Computed values

BaLaFe₂O₆ (P4/mmm)
functional: r2SCAN+U
dNN(Fe–O): 1.96 Å
dNN(La–O): 2.68 Å
dNN(Ba–O): 2.79 Å

RaFeF₆ (C2/m)
functional: r2SCAN+U
dNN(Fe–F): 1.76 Å
dNN(Ra–F): 2.82 Å

Fe2Pt3Zn (P4/mmm)
functional: r²SCAN
dNN(Fe–Pt): 2.67 Å
dNN(Pt–Zn): 2.67 Å

La2Ir2CuSi3 (Amm2)
functional: r²SCAN
dNN(Cu–Si): 2.39 Å
dNN(Ir–Si): 2.42 Å
dNN(La–Cu): 3.18 Å
dNN(La–Si): 3.18 Å

La₃RhSn₃Ge₂ (P6̄2m)
functional: r²SCAN
dNN(Rh–Sn): 2.85 Å
dNN(Sn–Ge): 3.02 Å
dNN(La–Rh): 3.11 Å

Nb₁₄FeIr (P4/mmm)
functional: r²SCAN
dNN(Nb–Fe): 2.80 Å
dNN(Nb–Nb): 2.80 Å
dNN(Nb–Ir): 2.81 Å

cubic ye'elimite (tetracalcium trialuminate sulfate) (I4̄3m)
functional: r²SCAN
dNN(S–O): 1.48 Å
dNN(Al–O): 1.74 Å
dNN(Ca–O): 2.32 Å

Y₁₀NiSi₅ (Fmm2)
functional: r²SCAN
dNN(Ni–Si): 2.46 Å
dNN(Si–Si): 2.51 Å
dNN(Y–Ni): 2.80 Å
dNN(Y–Si): 2.96 Å

C4H4ClN3 (P21/c)
functional: r2SCAN+rVV10
dNN(H–N): 1.02 Å
dNN(C–H): 1.08 Å
dNN(C–N): 1.31 Å
dNN(C–Cl): 1.76 Å

RbCuPdF5 (Imma)
functional: r²SCAN
dNN(Cu–F): 1.91 Å
dNN(Pd–F): 1.98 Å
dNN(Rb–F): 2.79 Å

Y₆CoI₁₀ (P1̄)
functional: r2SCAN+rVV10
dNN(Y–Co): 2.54 Å
dNN(Y–I): 3.00 Å

FeTc2O8 (C2/m)
functional: r2SCAN+rVV10
dNN(Tc–O): 1.69 Å
dNN(Fe–O): 1.99 Å

TmFe₆Ga₆ (Immm)
functional: r²SCAN
dNN(Fe–Fe): 2.49 Å
dNN(Fe–Ga): 2.53 Å
dNN(Tm–Ga): 2.83 Å

Cu₂MnSnTe₂S₂ (C2)
functional: r²SCAN
dNN(Cu–S): 2.29 Å
dNN(Mn–S): 2.42 Å
dNN(Sn–S): 2.49 Å
dNN(Cu–Te): 2.60 Å

W₂MoCr (P4/mmm)
functional: r²SCAN
dNN(W–Cr): 2.64 Å
dNN(W–Mo): 2.71 Å

LaRh2Pt (R-3m)
functional: r²SCAN
dNN(Rh–Pt): 2.66 Å
dNN(La–Rh): 3.06 Å
dNN(La–Pt): 3.10 Å

Ca₂MgPt₂Sn₃ (Cm)
functional: r²SCAN
dNN(Mg–Pt): 2.72 Å
dNN(Pt–Sn): 2.74 Å
dNN(Ca–Pt): 3.00 Å

Nb2MnSi2 (C2/m)
functional: r²SCAN
dNN(Mn–Si): 2.27 Å
dNN(Si–Si): 2.33 Å
dNN(Nb–Si): 2.58 Å

CsBS2 (R-3c)
functional: r2SCAN+rVV10
dNN(B–S): 1.77 Å
dNN(Cs–S): 3.47 Å

Ta2AlB6 (P6/mmm)
functional: r²SCAN
dNN(B–B): 1.74 Å
dNN(Al–B): 2.40 Å
dNN(Ta–B): 2.42 Å

Pu₂Ni₂Sn (P4/mbm)
functional: r²SCAN
dNN(Ni–Ni): 2.52 Å
dNN(Pu–Ni): 2.78 Å
dNN(Ni–Sn): 2.92 Å

HfZrCu2Sn4 (P4mm)
functional: r²SCAN
dNN(Cu–Sn): 2.61 Å
dNN(Sn–Sn): 2.94 Å
dNN(Hf–Sn): 3.01 Å
dNN(Zr–Sn): 3.03 Å

Fe11Ge5 (P4/mmm)
functional: r²SCAN
dNN(Fe–Ge): 2.60 Å
dNN(Ge–Ge): 2.61 Å

Er₂CuGe₄O₁₂ (P1̄)
functional: r2SCAN+U
dNN(Ge–O): 1.73 Å
dNN(Cu–O): 1.96 Å
dNN(Er–O): 2.22 Å